[r2SCAN] HfC in Fm-3m, dissolved Au, rich limits set by the pure elements or spontaneous vacancies, ignoring other compounds (remark: this method missed its lab check): equilibrium activation energy of diffusion by C vacancies, from its most stable site (Hf-rich) = 3.90 eV, equilibrium activation energy of diffusion by C vacancies, from its most stable site (C-rich) = 5.35 eV